AlB5N6 in R3, at 4 GPa
functional: HSE06@PBE
calculated smallest direct gap: 7.038 eV

Si (elemental silicon), 2D sheet
functional: PBE+D3(BJ)
remark: without LO-TO splitting
top zone-centre optical mode: 592 cm⁻¹

TiSnSSe3, sheet, -2% uniaxial strain along a shortest lattice vector
functional: PET-OMAD-S (machine-learned potential)
remark: without LO-TO splitting
top zone-centre optical mode: 332 cm⁻¹

dolomite-type BaB2TiO6
functional: PBEsol
lowest optical-branch frequency at the BZ center (negative for an imaginary mode): 82.95 cm⁻¹
average ε∞: 4.190
orientationally averaged refractive index in the long-wavelength limit: 2.047
extraordinary minus ordinary refractive index: -0.263

Hf3ZrSe8, 2D sheet, uniaxial strain εxx = +3%, x ∥ shortest lattice vector
functional: PBE
ionisation energy: 5.60 eV

W2MoS4Se2 in P3m1, trigonal, under uniaxial strain of +2% in the [0001] direction
functional: HSE06@PBE
calculated band gap Eg: 1.28 eV

VNbO4 in Cmmm, orthorhombic, biaxially strained by +2% in the (100) plane
functional: PBE
a-axis lattice constant: 6.575 angstrom
cell length b: 6.865 angstrom
cell parameter along the c axis: 3.062 angstrom
density ρ: 4.994 g/cc
mean distance to the closest neighbouring atom: 2.010 angstrom
smallest first-neighbour distance of vanadium: 2.000 angstrom

MgZn3F8 in Immm, orthorhombic
functional: LDA
calculated smallest direct gap: 4.090 eV

In3Ga2AlP6 in Cm, monoclinic
functional: LDA
hole effective mass mh* harmonically averaged over directions: 0.189 m₀

Ba4SrO5 in I4/mmm, tetragonal
functional: WC
atomic volume: 20.0 Å3/atom

Ta2O5 (tantalum(V) oxide) in Cmmm, orthorhombic
functional: PBEsol
remark: doubtful
electron band mass: 0.41 m₀

Hf4SO7 in P1, triclinic
functional: PBE
calculated band gap Eg: 3.46 eV

In2GaAlAs4 in Pmm2, orthorhombic
functional: PET-OMAD-S (machine-learned potential)
atomic volume: 25.4 Å3/atom

MoSTe in P-3m1, trigonal, biaxially strained by +0.8% in the (0001) plane
functional: PBE+D3(BJ)
a-axis lattice constant: 3.345 angstrom
cell parameter along the c axis: 12.89 angstrom
density ρ: 6.792 g/cc
mean distance to the closest neighbouring atom: 2.521 angstrom
smallest first-neighbour distance of molybdenum: 2.426 angstrom
maximum first-shell bond length around molybdenum: 2.710 angstrom

Hf2ZrAl in Pmm2, orthorhombic, biaxially strained by -0.8% in the (010) plane
functional: PBE
density of electronic states g(E) within roughly 0.2 eV on either side of the Fermi level: 0.872 states/eV per atom
mean magnitude of the group velocity on the Fermi surface: 2.637 10⁵ m/s
strain energy Es: 1.440 meV/atom
average in-plane stress (σxx + σyy)/2 (tensile > 0): -1.386 GPa

TlGaSTe in Fmmm, orthorhombic, at 1 GPa
functional: SevenNet-l3i5 (machine-learned potential)
atomic volume: 26.6 Å3/atom